B<sub>2</sub>NSb [P3m1] by PET-OMat-S (machine-learned potential) (remark: doubtful: it includes the strain energy of another functional's geometry) → formation energy from the elements 0.8 eV/atom
Ag<sub>2</sub>CdSiSSe<sub>3</sub> [Cm] by MACE-MPA-0 (machine-learned potential) → softest optical mode frequency at q = 0 (negative if unstable) 32.35 cm-1
C<sub>4</sub>H<sub>8</sub>N<sub>2</sub>O<sub>2</sub>Te [P-1] by r2SCAN+D4 → hole effective mass (harmonic mean over directions) 2.342 m0
In3AlGa2P3Sb3 [P31m] by PET-MAD-S 1.6 (machine-learned potential) → softest optical mode frequency at q = 0 (negative if unstable) 52.82 cm-1
Ti2FeCo2 [Immm], -1% uniaxial strain along [001] by EAM (force field) → volume 14 A^3/atom
AgScTe<sub>2</sub> [I-42d] by SCAN → calculated lowest direct band-gap energy E<sub>dir</sub> 1.861 eV
ZrFeC<sub>2</sub> [P4/nmm] by r²SCAN (remark: without LO-TO splitting) → maximum zone-center phonon frequency (no LO-TO splitting) 1014 cm-1
Ta<sub>2</sub>SiC [P6<sub>3</sub>/mmc], in the unit cell of Zr<sub>2</sub>SiC by GGA-PBEsol → D(E) averaged from about 0.2 eV below to about 0.2 eV above E<sub>F</sub> 0.412 states/eV per atom
demicheleite-(Br) (bismuth sulfobromide) by AM05 → electron effective mass m* 0.38 m0
MnP-type tungsten phosphide [Pnma], applied [001]–[100] shear of +3.6% by GGA-PBEsol → D(E) averaged from about 0.2 eV below to about 0.2 eV above E<sub>F</sub> 0.408 states/eV per atom, strain energy E<sub>s</sub> 11.00 meV per atom, shear stress τ 6.714 GPa
CaPbCl4 [C2/m] by rev-vdW-DF2 → volume 29 A^3/atom
LaCoZn<sub>3</sub> [Pm-3m], pressure: 15 GPa by r²SCAN → length of lattice vector a 4.387 angstrom, density 7.747 g/cm³, average nearest-neighbour interatomic distance 2.375 angstrom, shortest center-to-vertex distance in the Zn coordination polyhedron 2.194 angstrom, maximum first-shell bond length around zinc 2.194 angstrom, ΔV/V -12.58 %
Fe<sub>5</sub>Sn [Cmmm] by GGA-PBEsol → D(E) averaged from about 0.2 eV below to about 0.2 eV above E<sub>F</sub> 0.824 states/eV per atom, spin polarisation near the Fermi level -17.74 %, largest single-site spin moment (m<sub>max</sub>) 2.435 μB
Co2C [Pnnm] by r²SCAN (remark: doubtful: the average over energy may be far from the value at the Fermi level itself, and can even change the other way) → D(E) averaged from about 0.2 eV below to about 0.2 eV above E<sub>F</sub> 0.892 states/eV per atom
Hf4Fe2IrRh [P4/mmm] by PET-OMat-S (machine-learned potential) → softest optical mode frequency at q = 0 (negative if unstable) 82.12 cm-1
In<sub>2</sub>Ge<sub>3</sub>S<sub>3</sub>Te<sub>3</sub> [R3m] by LDA → D(E) averaged from about 0.4 eV below to about 0.4 eV above E<sub>F</sub> 0.242 states/eV per atom
PdNi [Cmcm], AFM, alternating (001) planes by mBEEF → total magnetic moment per atom 0.0 μB/atom
CuIn<sub>5</sub> [P4/mmm] by r²SCAN → volume 23 A^3/atom
Ba<sub>2</sub>Pt<sub>2</sub>Pd<sub>2</sub>P<sub>3</sub> [I-4m2] by r²SCAN → volume 20 A^3/atom
Sc<sub>5</sub>Co<sub>4</sub>Ge [P4/mmm] by PET-OMat-S (machine-learned potential) → C<sub>44</sub> 52.63 GPa, Voigt-Reuss-Hill Poisson ratio ν<sub>VRH</sub> 0.322, polycrystalline P-wave velocity 5.407 km s⁻¹, polycrystalline transverse sound velocity 2.769 km s⁻¹, Debye temperature derived from elastic moduli 366.4 K
Sc2FeCo3 [R-3m] by MACE-MPA-0 (machine-learned potential) → softest optical mode frequency at q = 0 (negative if unstable) 134.4 cm-1
TiMnTe<sub>4</sub> [C2/m], pressure: 2 GPa by MS1 → total magnetic moment per atom 0.6 μB/atom
B<sub>2</sub>PAs [I-42d], -0.8% strain applied along the [001] axis by GGA-PBEsol → hole effective mass (harmonic mean over directions) 0.262 m0, strain energy E<sub>s</sub> 0.787 meV per atom, uniaxial stress (+ tensile, − compressive) -2.230 GPa
Pb<sub>4</sub>SSe<sub>2</sub>Te [I-4m2] by HSE → calculated lowest direct band-gap energy E<sub>dir</sub> 0.585 eV
GaAl<sub>5</sub>P<sub>5</sub>As [P3m1], biaxially strained by -3.6% in the (0001) plane by HSE → relative change in the (0001) interplanar spacing 1.976 %
Ga<sub>2</sub>ScB<sub>2</sub>N<sub>5</sub> [R3m], in the unit cell of Ga<sub>2</sub>AlB<sub>2</sub>N<sub>5</sub> by HSE → calculated lowest direct band-gap energy E<sub>dir</sub> 3.993 eV, median optical transition energy 9.709 eV
KBiF₆ (potassium hexafluorobismuthate) [R3̄] by HISS (remark: without LO-TO splitting) → maximum zone-center phonon frequency (no LO-TO splitting) 609 cm-1
FeSn<sub>5</sub> [I4/mcm] by PET-OMat-S (machine-learned potential) (remark: without LO-TO splitting) → maximum zone-center phonon frequency (no LO-TO splitting) 141 cm-1
Ga3Al2P4Sb [Imm2] by r²SCAN → volume 22 A^3/atom
Mo<sub>3</sub>VSe<sub>8</sub> [P-6m2] by rMS-RPBEl → total magnetic moment per atom 0.1 μB/atom
layered lithium niobite, +1.5% strain applied along the [1-100] axis by rSCAN → calculated band gap 1.7 eV
Nb<sub>2</sub>CoSi<sub>3</sub> [Cmmm] by GGA-PBEsol → volume 14 A^3/atom